| crystal | symmetry | method | ΔE(VB1–VB2) [eV] |
|---|---|---|---|
| Ag2DyTbS4 | Cmm2 | r2SCAN | 0.43 |
| tripotassium sodium disulfate (K3Na(SO4)2) | P-3m1 | r2SCAN | 0.00 |
| PdCa2O4 | Pbam | r2SCAN | 0.24 |
| TeSeO4 | Cc | r2SCAN | 0.17 |
| Al5In3O12 | Ia-3d | r2SCAN | 0.00 |
| C15H10Cl2O | P-1 | r2SCAN+rVV10 | 0.02 |
| CuSr2SbS5 | Cmc2_1 | r2SCAN | 0.00 |
| Ag2MgSiTe4 | I-42m | r2SCAN+rVV10 | 0.00 |